{"compound": "hexagonal La₃ZnCrS₇", "space_group": "P6₃", "method": "r2SCAN", "shear modulus μ [GPa]": 30, "modulus of elasticity [GPa]": 77}
{"compound": "trigonal La₂GdO₃", "space_group": "P3̄m1", "method": "r2SCAN", "shear modulus μ [GPa]": 71, "modulus of elasticity [GPa]": 182}
{"compound": "cubic Tb₆ScS₈", "space_group": "Fm3̄m", "method": "r2SCAN", "shear modulus μ [GPa]": 55, "modulus of elasticity [GPa]": 136}
{"compound": "rhombohedral Sr₄CaO₅", "space_group": "R3̄m", "method": "r2SCAN", "shear modulus μ [GPa]": 62, "modulus of elasticity [GPa]": 154}
{"compound": "GeSi7", "space_group": "I-43m", "method": "r2SCAN", "shear modulus μ [GPa]": 67, "modulus of elasticity [GPa]": 163}
{"compound": "cubic FeCo₁₀B₃", "space_group": "Fm3̄m", "method": "r2SCAN", "shear modulus μ [GPa]": 85, "modulus of elasticity [GPa]": 226}
{"compound": "CrVO4-type InPO₄", "method": "r2SCAN", "shear modulus μ [GPa]": 58, "modulus of elasticity [GPa]": 146}
{"compound": "MnB4", "space_group": "Pnnm", "method": "r2SCAN", "shear modulus μ [GPa]": 264, "modulus of elasticity [GPa]": 602}
{"compound": "PrHfSbO6", "space_group": "P312", "method": "r2SCAN", "shear modulus μ [GPa]": 64, "modulus of elasticity [GPa]": 168}
{"compound": "hexagonal ErFe₄B", "space_group": "P6/mmm", "method": "r2SCAN", "shear modulus μ [GPa]": 92, "modulus of elasticity [GPa]": 231}
{"compound": "monoclinic Ag₂CdSnTe₃S", "space_group": "Cm", "method": "r2SCAN", "shear modulus μ [GPa]": 14, "modulus of elasticity [GPa]": 37}
{"compound": "orthorhombic Sr₅Bi₂Sb₂", "space_group": "Cmce", "method": "r2SCAN+rVV10", "shear modulus μ [GPa]": 18, "modulus of elasticity [GPa]": 47}
{"compound": "Zr2MoO6", "space_group": "P-1", "method": "r2SCAN+U", "shear modulus μ [GPa]": 107, "modulus of elasticity [GPa]": 279}
{"compound": "orthorhombic N₃SO₂F", "space_group": "P2₁2₁2₁", "method": "r2SCAN+rVV10", "shear modulus μ [GPa]": 4, "modulus of elasticity [GPa]": 10}
{"compound": "orthorhombic Sr₂MnTiO₅", "space_group": "Ima2", "method": "r2SCAN+U", "shear modulus μ [GPa]": 60, "modulus of elasticity [GPa]": 155}
{"compound": "triclinic Cr₆O₁₁", "space_group": "P1̄", "method": "r2SCAN", "shear modulus μ [GPa]": 118, "modulus of elasticity [GPa]": 303}
{"compound": "trigonal Na₂Ge(OH)₆", "space_group": "P3̄", "method": "r2SCAN", "shear modulus μ [GPa]": 21, "modulus of elasticity [GPa]": 52}
{"compound": "Mn6Ni16As7", "space_group": "Fm-3m", "method": "r2SCAN", "shear modulus μ [GPa]": 75, "modulus of elasticity [GPa]": 196}
{"compound": "monoclinic Na₂CuGaO₄", "space_group": "P2/m", "method": "r2SCAN+U", "shear modulus μ [GPa]": 84, "modulus of elasticity [GPa]": 208}
{"compound": "orthorhombic YFe₁₀Si₂", "space_group": "Immm", "method": "r2SCAN", "shear modulus μ [GPa]": 82, "modulus of elasticity [GPa]": 205}
{"compound": "orthorhombic CsDyCdTe₃", "space_group": "Cmcm", "method": "r2SCAN+rVV10", "shear modulus μ [GPa]": 15, "modulus of elasticity [GPa]": 36}
{"compound": "trigonal Ti₃MoAl₂", "space_group": "P3̄m1", "method": "r2SCAN", "shear modulus μ [GPa]": 76, "modulus of elasticity [GPa]": 193}
{"compound": "cubic Zr₆AgIn", "space_group": "Fm3̄m", "method": "r2SCAN", "shear modulus μ [GPa]": 46, "modulus of elasticity [GPa]": 119}
{"compound": "monoclinic La₃Mg₇In₄", "space_group": "C2/m", "method": "r2SCAN+rVV10", "shear modulus μ [GPa]": 31, "modulus of elasticity [GPa]": 76}
{"compound": "CaLaZn10", "space_group": "Pmmm", "method": "r2SCAN", "shear modulus μ [GPa]": 46, "modulus of elasticity [GPa]": 115}
{"compound": "MgV2O5", "space_group": "Cmcm", "method": "r2SCAN+U+rVV10", "shear modulus μ [GPa]": 40, "modulus of elasticity [GPa]": 108}
{"compound": "orthorhombic Y₃AlS₆", "space_group": "Cmc2₁", "method": "r2SCAN", "shear modulus μ [GPa]": 33, "modulus of elasticity [GPa]": 85}
{"compound": "Zr2CuSb3", "space_group": "P-4m2", "method": "r2SCAN+rVV10", "shear modulus μ [GPa]": 50, "modulus of elasticity [GPa]": 128}
{"compound": "corundum (Al₂O₃)", "method": "r2SCAN", "shear modulus μ [GPa]": 165, "modulus of elasticity [GPa]": 407, "experimental value": "shear modulus 163 GPa (corundum, polycrystal, 298 K), Young's modulus 379 GPa (ceramic, 99.5% alumina)"}
{"compound": "Sm7Rh3", "space_group": "P63mc", "method": "r2SCAN", "shear modulus μ [GPa]": 20, "modulus of elasticity [GPa]": 53}
{"compound": "TaNi4P2", "space_group": "P42/mnm", "method": "r2SCAN+rVV10", "shear modulus μ [GPa]": 93, "modulus of elasticity [GPa]": 248}
{"compound": "tetragonal Sr₅Ge₃", "space_group": "I4/mcm", "method": "r2SCAN", "shear modulus μ [GPa]": 23, "modulus of elasticity [GPa]": 55}